crystal  space group  case  method  remark  result
WCo3Al2  P4/mmm  -  PBEsol  -  E_f -0.4 eV/atom
ordered In0.25Ga0.375Al0.375P  Pm  Ge-for-In substitution (GeIn) (site 1 of 2), 1 in 4  r2SCAN  -  substitution energy 1.4 eV
ordered Mg0.125Zn0.875S0.625Se0.375  P3m1  As-for-S substitution (AsS) (site 5 of 5), 1 in 15  r2SCAN+rVV10  doubtful: it includes the strain energy of another functional's geometry  substitution energy 3.0 eV
CaPdGa11  P-1  neutral Ga vacancy (VGa) (10-fold site), 26-atom cell  WC  -  electronic DOS in a window of about ±0.4 eV centered on the Fermi energy 0.355 states/eV per atom
C15 TiCo2  -  In-for-Ti substitution (InTi), 1 in 8  HSE06  -  electronic DOS in a window of about ±0.4 eV centered on the Fermi energy 0.833 states/eV per atom
Ti2Pd2Sn (0001)  R-3m  4.7 Å film  HSE06  -  vacuum work function 4.2 eV
La4Zn3Si5  P-6m2  Ag-for-Zn substitution (AgZn) (site 1 of 2), 1 in 9  PBEsol  doubtful  substitution energy 0.4 eV
titanium monotelluride (0 0 1)  Pnma  10.0 Å film  r2SCAN  -  vacuum work function 4.1 eV
PtAg3  Pm-3m  -  PBEsol  -  electronic DOS in a window of about ±0.4 eV centered on the Fermi energy 0.349 states/eV per atom
Ti2GeN (11-20)  R-3m  6.0 Å film  HSE06  -  electronic DOS in a window of about ±0.2 eV centered on the Fermi energy 0.406 states/eV per atom
V2Mo (1 1 0)  I4/mmm  10.6 Å film  HSE06  doubtful: it includes the strain energy of another functional's geometry  specific surface energy 2.8 J m-2
CrAl12  Im-3  (001) surface, 11.2 Å film  rMS-RPBEl  -  electronic DOS in a window of about ±0.2 eV centered on the Fermi energy 0.418 states/eV per atom